Computed values

Compound & Symmetry & Theory & Result \\
\hline
Co$_7$Rh & P$\bar{6}$m2, no. 187 & PBEsol & C13 138.7 GPa; C33 461.9 GPa; C44 108.5 GPa; largest atomic spin magnetic moment 1.751 μ_B; polycrystalline Poisson's ratio ν (Hill average) 0.290; longitudinal wave speed c$_L$ in a polycrystal 6.396 km/s \\
YBaSe$_2$F & P4/mmm, no. 123 & LDA & C13 18.32 GPa; C33 176.6 GPa; C44 20.15 GPa; polycrystalline Poisson's ratio ν (Hill average) 0.273; longitudinal wave speed c$_L$ in a polycrystal 4.644 km/s; polycrystalline shear wave velocity 2.597 km/s \\